Computed values

formula  system  functional  remark  result
nucleophilic cleavage by F⁻ of the Si–N bond in the Si(NH2)F2-NH2 cluster model of Si3N4 in aqueous media  3 further explicit waters, etchant at 1 mol/L, associative path  LC-ωPBE-D3(BJ)/SMD//B3LYP-D4  this method missed its lab check; ωB97M-V's Si-N barriers are far below those from measured etch rates  Gibbs energy barrier at 25 °C (largest rise from the reactants or any minimum reached first) 50.6 kJ/mol; log10 of the Eyring rate per bond in s⁻¹ (25 °C, 1 mol/L of etchant) 3.9
the aqueous cleavage of the Si-N bond of Si(NHSiH3)(NH2)2-NHSiH3 (a cluster model of silicon nitride) by HF  3 further explicit waters, etchant at 1 mol/L, an alternative to the lowest path found, associative path  ωB97M-V/C-PCM//B3LYP-D4  this method missed its lab check; ωB97M-V's Si-N barriers are far below those from measured etch rates  Gibbs energy barrier at 25 °C (largest rise from the reactants or any minimum reached first) 70.4 kJ/mol
Ge-H bond oxidation by aqueous HO2⁻ (SiGe cluster model GeH(SiH3)(OH)-H)  3 further explicit waters, etchant at 1 mol/L, an alternative to the lowest path found, one-step oxidation  ωB97M-V/C-PCM//B3LYP-D4  this method missed its lab check; probably too high, as this functional overestimates saddles with a long O-O bond; ωB97M-V's barriers for Ge and SiGe are far above those from measured etch rates  Gibbs energy barrier at 25 °C (largest rise from the reactants or any minimum reached first) 132.4 kJ/mol
the aqueous cleavage of the Si-O bond of Si(OH)-O at a corner of the cage Si4O6, whose other corners bear H (a cluster model of SiO2) by OH⁻  3 further explicit waters, etchant at 1 mol/L, an alternative to the lowest path found, associative path  r2SCAN-D4/SMD//B3LYP-D4  this method missed its lab check  Gibbs energy barrier at 25 °C (largest rise from the reactants or any minimum reached first) 60.1 kJ/mol
HF2⁻-induced Al–O cleavage of the anionic aluminum silicate cluster model [Al(OH)3-OSi(OH)3]⁻ in water  3 further explicit waters, etchant at 1 mol/L, a path on which the metal first binds the new group  ωB97M-V/SMD//B3LYP-D4  this method missed its lab check; continuum solvation is poor at so high a charge; the metal has fewer neighbors than in many solids, so may react far more easily than its film; the metal may hold too few waters; ωB97M-V's barriers on metals are below measured ones; forms with a further bridge, which can be much lower, were left out  Gibbs energy barrier at 25 °C (largest rise from the reactants or any minimum reached first) 44.3 kJ/mol; log10 of the Eyring rate per bond in s⁻¹ (25 °C, 1 mol/L of etchant) 5.0
aqueous Si–N cleavage in a silicon nitride cluster model (ring Si(OH)2NH(SiH2NH)2, site Si(OH)2-NH, etching species OH⁻)  3 further explicit waters, etchant at 1 mol/L, an alternative to the lowest path found, associative path  LC-ωPBE-D3(BJ)/SMD//B3LYP-D4  this method missed its lab check; ωB97M-V's Si-N barriers are far below those from measured etch rates  Gibbs energy barrier at 25 °C (largest rise from the reactants or any minimum reached first) 57.5 kJ/mol
breaking of the silicon-silicon bond in Si(SiH3)3-SiH3 (a molecular model of silicon) by HF under aqueous conditions  3 further explicit waters, etchant at 1 mol/L, an alternative to the lowest path found, direct path with no adduct  LC-ωPBE-D3(BJ)/SMD//B3LYP-D4  this method missed its lab check  Gibbs energy barrier at 25 °C (largest rise from the reactants or any minimum reached first) 163.0 kJ/mol
the aqueous cleavage of the Si-H bond of Si-H on the dimer of a nine-atom cage cut from Si(100) and capped with H (a cluster model of silicon) by OH⁻  3 further explicit waters, etchant at 1 mol/L, associative path  ωB97M-V/C-PCM//B3LYP-D4  this method missed its lab check  Gibbs energy barrier at 25 °C (largest rise from the reactants or any minimum reached first) 67.7 kJ/mol; log10 of the Eyring rate per bond in s⁻¹ (25 °C, 1 mol/L of etchant) 0.9